Computed values

formula & case & theory & remark & initial-state contribution to the O 1s binding energy shift from the average over O atoms in the defect-free film [eV] & change in the atom's initial-state O 1s binding energy on introducing the defect [eV] \\
\hline
amorphous indium gallium zinc oxide with an atomic ratio of In:Ga:Zn = 3:1:2 & O atom (bonded to 1 In, 1 Ga and 1 Zn; to 2 In, 1 Ga and 1 Zn without the defect; 2.42 Å from the defect) at an O vacancy (charge 0; the missing O was bonded to 2 In and 1 Ga; nearest metals In at 1.5 Å, In at 1.6 Å, Ga at 2.9 Å, Ga at 3.1 Å and In at 3.4 Å) & r2SCAN & not checked against measurements; a learned potential made the glass; it may ionize in a larger cell; includes a lasting rearrangement of the glass; with the core hole its sign may differ & -0.08 & -0.48 \\
amorphous indium gallium zinc oxide with an atomic ratio of In:Ga:Zn = 10:1:1 & O atom (bonded to 4 In; 3.80 Å from the defect) at interstitial H (charge -1; as H on metal; nearest metals In at 1.8 Å, In at 2.1 Å, In at 2.8 Å, In at 2.8 Å and In at 2.8 Å) & r2SCAN & not checked against measurements; a learned potential made the glass; usually not the lowest form at this charge; without the cell's charged background, about 0.2 eV higher per unit of positive charge; with the core hole its sign may differ & -0.34 & -0.30 \\
amorphous In-Ga-Zn oxide (In:Ga:Zn = 2:1:3) & O atom (bonded to 1 Ga and 3 Zn; 2.93 Å from the defect) at interstitial H (charge -1; as a hydroxyl; nearest metals Zn at 2.5 Å, Zn at 2.6 Å, In at 2.7 Å, In at 2.9 Å and Zn at 2.9 Å) & r2SCAN & not checked against measurements; a learned potential made the glass; it may ionize in a larger cell; metals trap two of the electrons, and in HSE06 such forms are almost never as stable as charge +1; without the cell's charged background, about 0.2 eV higher per unit of positive charge; with the core hole its sign may differ & -0.31 & -0.36 \\
amorphous InGaZnO4 & O atom (bonded to 3 In and 1 Zn; 3.51 Å from the defect) at an O vacancy holding two H (charge 0; as two H on metals; the missing O was bonded to 1 In and 2 Ga; nearest metals Ga at 2.0 Å, Ga at 2.0 Å, In at 2.4 Å, Zn at 2.9 Å and Zn at 3.0 Å) & r2SCAN & not checked against measurements; a learned potential made the glass; with the core hole its sign may differ & -0.17 & 0.11 \\
amorphous In-Ga-Zn oxide (In:Ga:Zn = 4:2:3) & O atom (bonded to 3 In; 2.69 Å from the defect) at interstitial H (charge -1; as a hydroxyl; nearest metals In at 2.6 Å, In at 2.8 Å, Zn at 2.8 Å, In at 2.9 Å and Zn at 3.0 Å) & r2SCAN & not checked against measurements; a learned potential made the glass; it may ionize in a larger cell; metals trap two of the electrons, and in HSE06 such forms are almost never as stable as charge +1; without the cell's charged background, about 0.2 eV higher per unit of positive charge; with the core hole its sign may differ & -0.55 & -0.10 \\
amorphous indium gallium zinc oxide with an atomic ratio of In:Ga:Zn = 1:3:2 & O atom (bonded to 2 Ga and 2 Zn; 3.55 Å from the defect) at interstitial H (charge +1; as a hydroxyl; nearest metals Zn at 2.4 Å, Zn at 2.5 Å, Ga at 2.6 Å, Zn at 2.7 Å and In at 2.7 Å) & r2SCAN & not checked against measurements; a learned potential made the glass; without the cell's charged background, about 0.2 eV higher per unit of positive charge; with the core hole its sign may differ & 0.31 & 0.11 \\
amorphous indium gallium zinc oxide with an atomic ratio of In:Ga:Zn = 1:3:6 & O atom (bonded to 1 In and 3 Zn; 3.98 Å from the defect) at interstitial H (charge -1; as a hydroxyl; nearest metals Zn at 2.4 Å, Zn at 2.5 Å, Ga at 2.8 Å, Ga at 2.9 Å and Zn at 2.9 Å) & r2SCAN & not checked against measurements; a learned potential made the glass; it may ionize in a larger cell; metals trap two of the electrons, and in HSE06 such forms are almost never as stable as charge +1; without the cell's charged background, about 0.2 eV higher per unit of positive charge; with the core hole its sign may differ & 0.20 & -0.04 \\
amorphous indium gallium zinc oxide with an atomic ratio of In:Ga:Zn = 5:1:6 & O atom (neighbours In at 2.09 Å (which has 4 O), In at 2.15 Å (5 O), In at 2.21 Å (5 O), In at 2.44 Å (6 O); 1.77 Å from the defect) at an O vacancy (charge +2; the missing O was bonded to 4 In; nearest metals In at 1.7 Å, In at 2.1 Å, In at 2.3 Å, In at 2.5 Å and Zn at 3.2 Å) & r2SCAN & not checked against measurements; a learned potential made the glass; includes a lasting rearrangement of the glass; without the cell's charged background, about 0.2 eV higher per unit of positive charge; with the core hole its sign may differ & 0.60 & 0.77 \\
amorphous indium gallium zinc oxide with an atomic ratio of In:Ga:Zn = 5:1:3 & O atom (bonded to 2 In and 1 Ga; 2.64 Å from the defect) at an O vacancy holding two H (charge 0; as two H on metals; the missing O was bonded to 2 In and 1 Zn; nearest metals In at 2.1 Å, In at 2.1 Å, Zn at 2.2 Å, In at 3.2 Å and Zn at 3.2 Å) & r2SCAN & not checked against measurements; a learned potential made the glass; with the core hole its sign may differ & -0.25 & -0.05 \\
amorphous indium gallium zinc oxide with an atomic ratio of In:Ga:Zn = 3:2:1 & O atom (neighbours Ga at 1.84 Å (which has 4 O), Ga at 2.10 Å (5 O), In at 2.26 Å (5 O), In at 2.43 Å (6 O); 3.83 Å from the defect) at an O vacancy holding one H (charge +1; as H on metal; the missing O was bonded to 2 In and 1 Zn; nearest metals In at 1.9 Å, Zn at 2.3 Å, In at 2.6 Å, Ga at 2.9 Å and Ga at 3.3 Å) & r2SCAN & not checked against measurements; a learned potential made the glass; includes a lasting rearrangement of the glass; without the cell's charged background, about 0.2 eV higher per unit of positive charge; with the core hole its sign may differ & 0.35 & 0.83 \\
amorphous In-Ga-Zn oxide (In:Ga:Zn = 2:1:1) & O atom (bonded to 2 In and 1 Ga; 2.52 Å from the defect) at an O vacancy holding one H (charge +1; as H on metal; the missing O was bonded to 1 In, 1 Ga and 2 Zn; nearest metals In at 1.9 Å, Zn at 2.0 Å, Zn at 2.1 Å, Ga at 2.2 Å and Ga at 3.6 Å) & r2SCAN & not checked against measurements; a learned potential made the glass; without the cell's charged background, about 0.2 eV higher per unit of positive charge; with the core hole its sign may differ & -0.13 & 0.35 \\
amorphous indium gallium zinc oxide with an atomic ratio of In:Ga:Zn = 1:1:2 & O atom (bonded to 1 In, 1 Ga and 1 Zn; 2.86 Å from the defect) at an O vacancy holding one H (charge +1; as H on metal; the missing O was bonded to 2 Ga and 1 Zn; nearest metals Ga at 1.7 Å, Ga at 1.9 Å, Zn at 2.0 Å, In at 3.2 Å and Zn at 3.4 Å) & r2SCAN & not checked against measurements; a learned potential made the glass; without the cell's charged background, about 0.2 eV higher per unit of positive charge; with the core hole its sign may differ & -0.13 & 0.21 \\
a-Ga-Zn-O (cation ratio Ga:Zn = 1:5) & O atom (bonded to 4 Zn; 2.87 Å from the defect) (the higher in shift of 2 such) at an O vacancy holding two H (charge +2; as one H on metal and a hydroxyl; the missing O was bonded to 2 Ga and 1 Zn; nearest metals Ga at 1.4 Å, Zn at 1.9 Å, Ga at 2.3 Å, Zn at 3.6 Å and Zn at 3.6 Å) & r2SCAN & not checked against measurements; a learned potential made the glass; includes a lasting rearrangement of the glass; without the cell's charged background, about 0.2 eV higher per unit of positive charge; with the core hole its sign may differ & 0.10 & 0.00 \\
a-In-Zn-O (cation ratio In:Zn = 1:1) & O atom (bonded to 2 In and 2 Zn; 3.62 Å from the defect) at an O vacancy holding two H (charge +2; as one H on metal and a hydroxyl; the missing O was bonded to 4 In; nearest metals In at 1.9 Å, In at 2.2 Å, In at 2.3 Å, In at 2.3 Å and Zn at 3.5 Å) & r2SCAN & not checked against measurements; a learned potential made the glass; without the cell's charged background, about 0.2 eV higher per unit of positive charge; with the core hole its sign may differ & -0.01 & 0.23 \\
amorphous indium gallium zinc oxide with an atomic ratio of In:Ga:Zn = 4:1:1 & O atom (bonded to 2 In and 1 Zn; 3.29 Å from the defect) at an O vacancy (charge +2; the missing O was bonded to 3 In and 1 Zn; nearest metals In at 2.3 Å, In at 2.4 Å, In at 2.4 Å, Zn at 2.7 Å and Ga at 3.6 Å) & r2SCAN & not checked against measurements; a learned potential made the glass; includes a lasting rearrangement of the glass; without the cell's charged background, about 0.2 eV higher per unit of positive charge; with the core hole its sign may differ & -0.31 & 0.02 \\
amorphous indium gallium zinc oxide with an atomic ratio of In:Ga:Zn = 2:2:1 & O atom (bonded to 1 In and 2 Ga; 2.22 Å from the defect) at interstitial H (charge -1; as a hydroxyl; nearest metals Ga at 2.7 Å, In at 2.7 Å, In at 2.8 Å, In at 2.9 Å and In at 3.1 Å) & r2SCAN & not checked against measurements; a learned potential made the glass; metals trap two of the electrons, and in HSE06 such forms are almost never as stable as charge +1; without the cell's charged background, about 0.2 eV higher per unit of positive charge; with the core hole its sign may differ & 0.07 & -0.14 \\
a-In-Zn-O (cation ratio In:Zn = 2:1) & O atom (bonded to 2 In and 1 Zn; 3.32 Å from the defect) at an O vacancy holding one H (charge -1; as H on metal; the missing O was bonded to 3 In; nearest metals In at 2.0 Å, In at 2.0 Å, In at 2.2 Å, In at 3.3 Å and In at 3.8 Å) & r2SCAN & not checked against measurements; a learned potential made the glass; the structure isn't a minimum in HSE06; it may ionize in a larger cell; metals trap two of the electrons, and in HSE06 such forms are almost never as stable as charge +1; includes a lasting rearrangement of the glass; without the cell's charged background, about 0.2 eV higher per unit of positive charge; with the core hole its sign may differ & -0.63 & -0.18 \\
amorphous Ga2O3 & O atom (bonded to 3 Ga; 3.80 Å from the defect) at interstitial H (charge -1; as a hydroxyl; nearest metals Ga at 2.4 Å, Ga at 2.4 Å, Ga at 2.5 Å, Ga at 2.8 Å and Ga at 3.2 Å) & r2SCAN & not checked against measurements; a learned potential made the glass; metals trap two of the electrons, and in HSE06 such forms are almost never as stable as charge +1; includes a lasting rearrangement of the glass; without the cell's charged background, about 0.2 eV higher per unit of positive charge; with the core hole its sign may differ & 0.71 & 0.36 \\
amorphous indium gallium zinc oxide with an atomic ratio of In:Ga:Zn = 2:3:1 & O atom (neighbours Ga at 1.86 Å (which has 3 O), Zn at 1.89 Å (3 O), In at 2.11 Å (5 O); 2.09 Å from the defect) at an O vacancy holding one H (charge +1; as H on metal; the missing O was bonded to 2 In, 1 Ga and 1 Zn; nearest metals Ga at 1.8 Å, In at 2.1 Å, Zn at 2.5 Å, In at 2.5 Å and In at 3.6 Å) & r2SCAN & not checked against measurements; a learned potential made the glass; without the cell's charged background, about 0.2 eV higher per unit of positive charge; with the core hole its sign may differ & 0.34 & 0.79 \\
amorphous indium gallium zinc oxide with an atomic ratio of In:Ga:Zn = 1:1:4 & O atom (bonded to 4 Zn; 2.83 Å from the defect) at an O vacancy holding two H (charge 0; as two H on metals; the missing O was bonded to 2 Ga and 1 Zn; nearest metals Zn at 1.9 Å, Ga at 1.9 Å, Ga at 2.1 Å, Ga at 3.0 Å and Ga at 3.1 Å) & r2SCAN & not checked against measurements; a learned potential made the glass; includes a lasting rearrangement of the glass; with the core hole its sign may differ & 0.43 & 0.35 \\
a-Ga-Zn-O (cation ratio Ga:Zn = 1:2) & O atom (of a hydroxyl; neighbours Zn at 2.06 Å (which has 4 O), Zn at 2.21 Å (4 O), Zn at 2.30 Å (5 O); H at 0.973 Å; 0.97 Å from the defect) at interstitial H (charge +1; as a hydroxyl; nearest metals Zn at 2.5 Å, Zn at 2.5 Å, Zn at 2.7 Å, Zn at 2.9 Å and Zn at 3.2 Å) & r2SCAN & not checked against measurements; a learned potential made the glass; includes a lasting rearrangement of the glass; without the cell's charged background, about 0.2 eV higher per unit of positive charge; with the core hole its sign may differ & 0.62 & 0.97 \\